DFT results

PET-MAD-S 1.6 (machine-learned potential) gives SrMgZnAgSi₂ (Cm, no. 8) an excess enthalpy over a mechanical mixture of P3̄m1 SrMgAg₂Si₂ and P3̄m1 SrMgZn₂Si₂ of 1.413 meV atom⁻¹.